First-principles data

According to r2SCAN+rVV10, Ta2N3F (Amm2) (partner: Cu(001)) has a Wad on Cu(001) (r²SCAN+rVV10) of 0.39 J/m^2, a r2SCAN+rVV10 wetting ratio with Cu(001) of 0.09 and a γ_int with Cu(001) (r²SCAN+rVV10) of 2.12 J/m^2.
At the r2SCAN+rVV10 level, monoclinic HfNF (P2_1/c, monoclinic) (partner: Cu(001)) shows a Wad on Cu(001) (r²SCAN+rVV10) of 0.56 J/m^2, a r2SCAN+rVV10 wetting ratio with Cu(001) of 0.14 and a γ_int with Cu(001) (r²SCAN+rVV10) of 2.64 J/m^2.
At the r2SCAN+rVV10 level, tetragonal Ir6ZrEr (P4/mmm, tetragonal) (partner: Cu(001)) shows a Wad on Cu(001) (r²SCAN+rVV10) of 4.03 J/m^2 and a r2SCAN+rVV10 wetting ratio with Cu(001) of 0.99.
According to r2SCAN+rVV10, tetragonal Co2ErB2 (I4/mmm, tetragonal) (partner: Cu(001)) has a Wad on Cu(001) (r²SCAN+rVV10) of 3.71 J/m^2 and a r2SCAN+rVV10 wetting ratio with Cu(001) of 0.91.
At the r2SCAN+rVV10 level, trigonal Ti6Sc5B10C6 (P3m1, trigonal) shows a Wad on Cu(001) (r²SCAN+rVV10) of 4.45 J/m^2.
According to r2SCAN+rVV10, orthorhombic Ir3DySi2 (Imma, orthorhombic) (partner: Cu(001)) has a Wad on Cu(001) (r²SCAN+rVV10) of 2.95 J/m^2.
According to r2SCAN+rVV10, orthorhombic Ni4DySi (Cmmm, orthorhombic) (partner: Cu(001)) has a Wad on Cu(001) (r²SCAN+rVV10) of 3.34 J/m^2 and a r2SCAN+rVV10 wetting ratio with Cu(001) of 0.82.
According to r2SCAN+rVV10, Ni9AlGe2 (P4/mmm) (partner: Cu(001)) has a Wad on Cu(001) (r²SCAN+rVV10) of 4.88 J/m^2 and a r2SCAN+rVV10 wetting ratio with Cu(001) of 1.19.
At the r2SCAN+rVV10 level, rhombohedral Zr8Hf3ScCsN16 (R-3m, rhombohedral) (partner: Cu(001)) shows a Wad on Cu(001) (r²SCAN+rVV10) of 0.15 J/m^2, a r2SCAN+rVV10 wetting ratio with Cu(001) of 0.04 and a γ_int with Cu(001) (r²SCAN+rVV10) of 2.15 J/m^2.